Calculated properties

At the HSE level, orthorhombic La3AlO6 [Cmc2_1, orthorhombic] shows a calculated least direct gap of 5.89 eV, a density of 5.79 g/cm³ and an energy above competing phases of 20 meV/atom.
At the r2SCAN+U level, tetragonal Sr2NiOsO6 [I4/m, tetragonal] shows a volume of 12.2 Å³ per atom.